First-principles data

| formula | theory | remark | Hf-I separation at the saddle point for the dissociating bond [angstrom] | transition-state net Bader charge of the adsorbate [e] | ZPE correction to the forward barrier [eV] |
|---|---|---|---|---|---|
| the reaction HfNI3* → HfNI2* + I* on Hf/N-terminated HfN(100) | rev-vdW-DF2 | the saddle has no imaginary mode on a rigid slab | 4.90 | -1.39 | 0.00 |